Ta0.83Bi0.17O2.33 glass by r2SCAN+rVV10 (remark: a learned potential made the glass) -> harmonic cV at 100 K 0.128 J g⁻¹ K⁻¹, harmonic cV at 150 K 0.182 J g⁻¹ K⁻¹, harmonic cV at 200 K 0.224 J g⁻¹ K⁻¹, harmonic cV at 250 K 0.256 J g⁻¹ K⁻¹, harmonic cV at room temperature 0.280 J g⁻¹ K⁻¹, harmonic cV at 400 K 0.311 J g⁻¹ K⁻¹
Al0.65Si0.35O1.675 glass by r2SCAN+rVV10 (remark: a learned potential made the glass) -> average Z*(Al) 2.77 e, average Z*(O) -1.74 e, average Z*(Si) 3.17 e